Computed values

According to PET-OMat-S (machine-learned potential), substitutional Mg on the Ca site (Mg_Ca) in ordered Sr0.5Ca0.5Si2 in I-4m2, tetragonal (1 in 5) has a substitution energy of 1.81 eV.
At the PBEsol+DMFT level, the (010) surface of ScNbO4 in C2/c, monoclinic (5.2 Å film) shows a max. long-lived d moment (PM state) of 0.000 Bohr magnetons and a maximum instantaneous local moment of a d shell of 1.376 Bohr magnetons.